Simulation summary

Calculations on Au₂SrF₁₂ (P4̄m2, no. 115) with r2SCAN and r2SCAN+rVV10 yield a n (E ⊥ c) of 1.570 and a nc of 1.581. Calculations on olivine FePO₄ (Pnma, no. 62) (for T = 600 K) with r2SCAN+U yield a cubic-to-harmonic force ratio in percent at classical thermal displacements of 18, a % of heat-carrying phonon scattering from 4ph processes of 10 and a coherence contribution to lattice thermal conductivity in percent of 12.